* ZrTiOSe (P-6m2, hexagonal): r2SCAN V/N 14.7 A^3/atom